SrCaAuSb (space group I-4m2, tetragonal); RPA@r2SCAN; mixing enthalpy with respect to Fm-3m Sr₂AuSb and Fm-3m Ca₂AuSb 9.619 meV/atom